DFT results

* Hf2S3Se5Zr2 (space group P3m1), (0001) in-plane biaxial strain of +3%: HSE06+D3(BJ) calculated E_gap 1.02 eV